Computed values

Task: estimate the r2SCAN result for orthorhombic intermetallic Mo3Co3Ni2 [Pmm2, #25] (on the lattice of Mo3Co3Pt2).
Answer: magnetic moment 0.69 μ_B/atom

Task: estimate the PBEsol result for monoclinic intermetallic PtCoSn [C2/m, #12].
Answer: magnetic moment 0.24 μ_B/atom